formula  symmetry  theory  Pa-site μ_spin magnitude (incl. SOC) [μB]
Cs3Ac2PaTe6  C2/m, no. 12  r²SCAN+rVV10  1.37